Computed values

At the optB88-vdW//rev-vdW-DF2 level, the reaction Zr(CH3O)(MeCp)(CH3)* → Zr(MeCp)(CH3)* + CH3O* on Si-terminated ZrSi2(021) (axes c < a < b) (remark: this method puts whole depositions too far uphill) shows a reaction energy relative to isolated adsorbed species, without coadsorbate interactions of -0.16 eV.
At the r2SCAN meta-GGA level, an In atom (with a share of the trapped electrons; neighbours O at 2.07 and 2.07 Å; nearest metal Zn at 2.67 Å; 3.11 Å from the defect) at interstitial H (charge -1; as a hydroxyl; nearest metals Ga at 2.3 Å, In at 2.7 Å, Zn at 2.7 Å, In at 2.9 Å and In at 3.0 Å) in amorphous 2:1:3 indium-gallium-zinc oxide (remark: such values missed their lab check, which had only other elements; a learned potential made the glass; the structure isn't a minimum in HSE06; it may ionize in a larger cell; metals trap two of the electrons, and in HSE06 such forms are almost never as stable as charge +1) shows a ¹¹⁵In quadrupolar coupling constant C_Q of 543 MHz and an EFG tensor asymmetry of 0.53.
At the r2SCAN meta-GGA level, nickel interstitial in hydrogenated SiCN glass, 21 at.% hydrogen (charge state 0, averaged over the lowest-energy site in each cell) (remark: the glass is a bond-switching model; the guest binds to a flaw of the glass in some cells) shows a QB(Ni) of -0.11 e and a total magnetization of 0.0 μ_B.
At the r2SCAN meta-GGA level, an In atom (bonded to 5 O; 3.87 Å from the defect) at interstitial H (charge -1; as H on metal; nearest metals In at 1.9 Å, In at 2.0 Å, Zn at 2.7 Å, Ga at 2.9 Å and In at 3.4 Å) in amorphous 3:1:1 indium-gallium-zinc oxide (remark: not checked against measurements; a learned potential made the glass; usually not the lowest form at this charge; without the cell's charged background, about 0.2 eV higher per unit of positive charge; with the core hole its sign may differ) shows an initial-state In 1s binding energy relative to the average for indium in the defect-free film of 0.11 eV and an initial-state chemical shift of the In 1s XPS binding energy from the same atom's defect-free value of 0.07 eV.
According to HSE06 hybrid DFT, a Mo_{i} center in ordered AlSb0.125As0.875 (F-43m) (atomically ordered alloy) (remark: a lower state may be missing; a further charge may be stable; this method missed its lab check) has a lowest value of q among the stable charge states of 0.00 e.
According to rev-vdW-DF2, the reaction Ru(tmm)(CO)3* → Ru(tmm)(CO)2* + CO* on Ru(10-15) precovered with 8.9 O per nm² (1.69 nm² cell, tmm: trimethylenemethane) (remark: the layer has a lower arrangement that the search missed; the barrier may be far too high, as the path may not begin at the reactant's lowest pose; the layer rearranges into a higher form than its reference, and a lower one may exist; the search may have missed a lower arrangement of the layer) has a length of the breaking Ru-C bond in the transition state of 2.54 angstrom, a transition-state imaginary-mode wavenumber with immobile slab atoms, sign dropped of 113 cm⁻¹, a q_Bader(ads) at the TS of -0.47 e and a change in forward activation energy on including zero-point energy of -0.01 eV.
At the r2SCAN+rVV10 level, Ca single atom + V_S(top) + V_S(bottom), nearest pair, in free-standing 1T-HfS2 monolayer (relaxed adsorbed position, 46 atoms per periodic cell of the sheet) (remark: the spin state depends on the k-mesh) shows a HOMO energy relative to the vacuum level on the atom's side of -4.09 eV and a LUMO energy referenced to vacuum at the atom-bearing face of -3.97 eV.
At the HSE06 ΔSCF on r2SCAN geometries level, an O atom (of a hydroxyl; neighbours Zn at 2.03 Å (which has 4 O), In at 2.22 Å (6 O), In at 2.41 Å (5 O); H at 0.980 Å; 0.98 Å from the defect) at interstitial H (charge +1; as a hydroxyl; nearest metals In at 2.4 Å, Zn at 2.4 Å, In at 2.7 Å, Zn at 2.7 Å and In at 2.7 Å) in non-crystalline In-Zn oxide of metal composition In:Zn = 1:1 (remark: a learned potential made the glass; without the cell's charged background, about 0.2 eV higher per unit of positive charge) shows a core-electron binding energy shift ΔCEBE of O 1s from the O mean in the defect-free film of 1.61 eV.
According to r2SCAN molecular dynamics, a recoiling Hf atom in HfO2 (hafnium oxide) (baddeleyite-type P2_1/c (a < b < c, β = 99°), 7-fold coordinated by O, 192 atoms, T = 0 K, PKA direction [-1 -0.09 0.02], 47° from the direction toward a bonded neighbour, passing 0.8 Å from the O atom 3.5 Å ahead) (remark: this method missed its lab check in oxides; from the kinematics of one head-on collision with a free atom) has an E_min of H ions to transfer Ed (any surviving defect) of 2200 eV, an E_min of He ions to transfer Ed (any surviving defect) of 572 eV, an E_min of B ions to transfer Ed (any surviving defect) of 228 eV, an E_min of F ions to transfer Ed (any surviving defect) of 141 eV, an E_min of Ar ions to transfer Ed (any surviving defect) of 82.1 eV and an E_min of As ions to transfer Ed (any surviving defect) of 58.9 eV.
At the RPBE level, Y on Co's site in Co (Fm-3m) (remark: this method missed its lab check) shows an isotropic elastic dipole (positive for lattice expansion) of 17.5 eV.
According to rev-vdW-DF2//r2SCAN+rVV10, the reaction O-H* + CrCp2 → O-Cr(C5H5)* + CpH (first ligand exchange) on α-cristobalite SiO2(101) with 4.9 single silanols per nm² (1.63 nm² cell) (remark: r2SCAN+rVV10 missed its lab check on barriers; a spin crossing wasn't calculated; the path ends above the lowest product, and the step's own rise may be far lower) has a max(Ej − Ei) over all states i and later states j of the reaction path, including the desorbed state of 1.62 eV.
At the r2SCAN meta-GGA level, vacancy-assisted Ge migration in Ni-Al compound Ni2Al3 (P-3m1) (replacing aluminum, with an aluminum-site vacancy as its partner) (remark: not checked against measurements; an upper bound; activation energies built on it missed their lab check) shows a migration barrier within the (001) plane of 0.95 eV, an upper bound on the barrier to 3D long-range migration, Em of 1.27 eV and an energy of the highest solute–vacancy exchange transition state above the lowest-energy solute–vacancy pair of 0.85 eV.
According to DFT (PBEsol), RP-phase Sr5Ti4O13 co-doped with 1 La at the Sr site and 1 Sc at the Ti site per 2 f.u. (minimum-energy arrangement found, unstressed, space group P1, Ruddlesden-Popper parent axes a ≤ b) (remark: not checked against measurements; the cell is polar, so this may be a frozen ferroelectric's response; includes local shifts around the defects) has an ionic contribution to the polarization based on formal charges of 5.2 μC/cm2.
According to r2SCAN meta-GGA, a Ta_{Pt} center in Pt-Al compound PtAl2 (Fm-3m) has a net Bader charge of tantalum of -1.61 e, a Ta magnetic moment of 0 μ_B, a defect relaxation volume of 5.8 Å3 and a shortest tantalum-aluminum distance of 2.64 angstrom.
According to RPBE//r2SCAN+rVV10, a neutral Si atom on C's site in clean C(001)-2×1 (diamond) (lateral cell area of 1.01 nm²) (remark: r2SCAN+rVV10 missed its lab check; its electronic state is in doubt) has an energy change on moving the atom from the ninth to the second layer of -2.40 eV, an energy change on moving the atom from the ninth to the third layer, between dimer rows of -1.99 eV, an energy change on moving the atom from the ninth to the fourth layer, between dimer rows of -1.45 eV and an E_seg, 9th → 6th layer (negative if favorable) of -0.07 eV.
At the r2SCAN-D4//ωB97X-D3(BJ) level, the gas-phase ion-pair formation e⁻ + WCl5(NMe3) → WCl5⁻ + NMe3⁺ + e⁻ (remark: not checked against measurements) shows a thermochemical threshold Eth(0 K) of 5.34 eV.
At the r2SCAN meta-GGA level, chlorine incorporated in place of oxygen in an amorphous In-Ga-O network (In-to-Ga ratio of 2 to 1) (charge +1, as a chloride ion, with Cl bonded to In at 2.47 Å, In at 2.61 Å, In at 2.61 Å) (remark: a learned potential made the glass) shows a highest local vibrational mode frequency of the defect (harmonic, frozen host) of 281 cm⁻¹ and a Bader charge on that Cl atom of -0.63 e.
At the r2SCAN+rVV10 level, initially bare Ge(100), with buckled dimers (p(2×2)), after adsorbing 9.4 I per nm² (1.28 nm² cell) (remark: a rebuilt layer, which a real surface needn't reach) shows a mean Bader charge before modification of surface Ge bonded to 1 I of the added atoms of -0.03 e, an average Bader charge on surface Ge atoms with 1 added I, after surface modification of 0.25 e, a mean Ge–Ge back-bond length before modification, for back bonds that stay intact, surface Ge bonded to 1 of the added I of 2.481 angstrom and an average length of the unbroken Ge–Ge back bonds after surface modification, for surface Ge atoms with 1 added I attached of 2.505 angstrom.
At the r2SCAN meta-GGA level, a substitutional vanadium impurity at the Ti site in cubic SrTiO3 (Pm-3m) shows a local magnetic moment on the V atom in charge state -2, within its PAW sphere of 1.94 μ_B.
According to optB88-vdW on rev-vdW-DF2 geometries, an ordered monolayer of the alkyne C8H6 (R-C≡CH → RCC* + ½ H2, R = phenyl) on bare TiN(100) (3.74 molecules per nm², 1 per cell) (remark: this kind of calculation missed its lab check; such changes were mostly too negative; noisy by about 0.05 eV) has an overlayer-induced change in work function ΔW of 1.05 eV.
According to r2SCAN meta-GGA, a B_{Be} center in wurtzite BeO (P6_3mc) (M_tot = 1 μ_B at q = -2, M_tot = 0 μ_B at q = -3, metastable state at q = -3) (remark: it has rearranged away from the named sites; one charge is never the lowest (negative U); such values missed their lab check) has a photoluminescence linewidth at 0 K for recombination of a valence-band hole with the defect in charge state -3 of 0.83 eV.
At the LAK on r2SCAN geometries level, a Zn atom (bonded to 4 O; to 5 O without the defect; 2.48 Å from the defect) at an O vacancy (charge +2; the missing O was bonded to 1 Ga and 3 Zn; nearest metals Ga at 1.8 Å, Zn at 2.0 Å, Zn at 2.3 Å, Zn at 2.5 Å and Ga at 2.9 Å) in amorphous In-Ga-Zn oxide (In:Ga:Zn = 1:1:4) (remark: such values missed their lab check; a learned potential made the glass; the sign means little, as η is near 1) shows a ⁶⁷Zn quadrupole coupling constant (C_Q) of 23.1 MHz.
According to r2SCAN meta-GGA, TaAl3 (I4/mmm) (D022 structure, under a constant hydrostatic pressure of 4 GPa, in tension along [100], other stresses relaxed, stress and strain counted from the hydrostatic state) has a strain perpendicular to both the pulling direction and [010] at 1% axial extension of -0.1 %, a strain perpendicular to both the pulling direction and [010] at 2.5% axial extension of -0.3 %, a strain perpendicular to both the pulling direction and [010] at 5% axial extension of -0.5 %, a strain perpendicular to both the pulling direction and [010] at 7.5% axial extension of -0.6 %, a strain perpendicular to both the pulling direction and [010] at 10% axial extension of -0.6 % and a strain perpendicular to both the pulling direction and [010] at 12.5% axial extension of -0.4 %.
At the r2SCAN-D4/SMD//B3LYP-D4 level, the aqueous cleavage of the Si-C bond of Si(OH)3-CH3 (a cluster model of a low-k organosilicate) by OH⁻ (no further explicit waters, etchant at 1 mol/L, associative path) (remark: this method missed its lab check; the change with temperature is unreliable; B3LYP-D4 and ωB97M-V disagree, so the saddle may be misplaced; with so few waters the barrier may be far off) shows a log10 of the pseudo-first-order Eyring rate constant per bond in s⁻¹ at 80 °C and 1 mol/L etchant of -3.8.
According to ωB97X-D3(BJ), the oxidative addition IrCl3(g) + CH3CH2I(g) → Ir(C2H5)Cl3I(g) has an activation entropy ΔS‡ at 298 K and 1 bar for the singlet pathway from isolated reactants of -198.7 J/(mol K) and a ZPE contribution to ΔH‡ relative to the separated reactants on the singlet surface of -1.5 kJ/mol.
At the r2SCAN molecular dynamics level, the recoil ejection of WF from the surface of initially clean W(110) with 4.7 F atoms added per nm² (WF kicked as a unit along the outward surface normal, shared ligands included, bound by 10 W-W, 1 W-F and 1 F-W bonds, W 1.52 Å below the topmost atom, 0.85 nm² supercell, T = 0 K, one 11.75 eV recoil trajectory) shows a net potential-energy increase ΔEp after 175.04 fs of 9.61 eV and a net potential-energy increase ΔEp after 233.88 fs of 9.83 eV.
At the r2SCAN meta-GGA level, a Ga_{Ti} center in Ru-Ti compound RuTi (Pm-3m) (element-rich limits at μi = μi(pure element) or where a vacancy formation energy reaches zero, other compounds neglected) (remark: not checked against measurements) shows a heat of solution of bulk gallium at the Ru-rich limit of -1.46 eV and a heat of solution of bulk gallium at the Ti-rich limit of 0.24 eV.
At the HSE06 hybrid DFT level, interstitial C near the Si4O5N2/Si(001) interface (0.7 Å into the Si from interface 2, bonded to 1 H + 3 Si at charge +2, bonded to 3 Si at charge -2) (remark: one site in one model; shallow levels aren't counted; the defect moves or rebonds away from this site) shows a thermodynamically stable charge state with the Fermi level at the Si valence band maximum of 2 e and a stable charge q with the Fermi energy at the bottom of the Si conduction band of 0.00 e.
According to ωB97M-V//ωB97X-D3(BJ), the gas-phase dissociative electron attachment e⁻ + Zr(NCO)(NMe2)3 → Zr(NCO)(NMe2)2 + NMe2⁻ (remark: not checked against measurements) has a thermochemical threshold Eth(0 K) of 3.39 eV.
At the r2SCAN+rVV10 level, a shorted capacitor of tetragonal (P4mm) PbTiO3 (001) on SrO-ended SrRuO3(001) and under SrO-ended SrVO3(001) (17 cation planes thick, ending in TiO2, cubic perovskite SrRuO3 and cubic perovskite SrVO3 strained to fit the film, abrupt single-domain model, polarized away from the top interface, planes counted from the interface that the polarization points away from) (remark: not checked against measurements) shows a DOS(EF) of cation plane 7 of 3.3e-07 per eV per cation, a DOS(EF) of cation plane 8 of 3.1e-06 per eV per cation, a DOS(EF) of cation plane 9 of 4e-06 per eV per cation, a DOS(EF) of cation plane 10 of 2.6e-05 per eV per cation, a DOS(EF) of cation plane 11 of 0.00020 per eV per cation and a DOS(EF) of cation plane 12 of 0.00024 per eV per cation.
At the HSE06-D3(BJ)//r2SCAN+rVV10 level, the etch reaction ZrF4(s) + 2 CF3COOH(g) → ZrF2(CF3COO)2(g) + 2 HF(g) of solid ZrF4 (C2/c) (remark: only r2SCAN+rVV10 has a lab check's verdict) shows an overall reaction energy, normalised to the number of atoms removed of 2.77 eV.
At the RPBE level, Mn_Sc substitutional defect at the coincidence-site interface of Al3Sc(111) and Ta-terminated WC-structured TaN(0001) (areal solute density 1/0.87 nm⁻², commensurate 1:4 surface cells, θ = 0°, ε(TaN) = -1.6%, -1.6%) (remark: the same calculation in r2SCAN missed its lab check; an idealized interface, with no sites tried inside the TaN; the conductor would break within itself first) shows a ΔW_sep per solute atom (Rice-Wang), solute on the TaN fracture surface, negative for embrittlement of 1.55 eV.